Calculated properties

We ran r²SCAN+rVV10 on MoI₂ in Cmce and found that its cohesive energy is 3.41 eV per atom.